Compound  Symmetry  Functional  Enthalpy of formation [eV atom⁻¹]
Ba2PtAgN  P4/mmm  HSE06  -0.47